First-principles data

Formula  System  Theory  Remark  Core-level In 3d5/2 binding-energy shift (relative to the substrate's own line) [eV]  Initial-state part of the In 3d5/2 shift (relative to the substrate's own line) [eV]  Final-state (screening) part of the In 3d5/2 shift (relative to the substrate's own line) [eV]
a-InGaZnO4 functionalized with OH at 6.9 groups/nm²  surface In atom (bonded to 4 O; 4.3 Å below the adsorbate-free surface's top heavy atom) beside the adsorbed product of the step O-H* + O-GaMe2* → (O)2GaMe* + CH4 (earlier: GaMe3 binds at O-H and loses Me as CH4), coverage = 0.86/nm2  r²SCAN ΔSCF on r²SCAN+rVV10 geometries  its lab check passed, but had no case like this; one small patch, and a learned potential made the glass; the surface is metastable, as it has a lower form; the product may have lower forms  0.30  0.28  0.02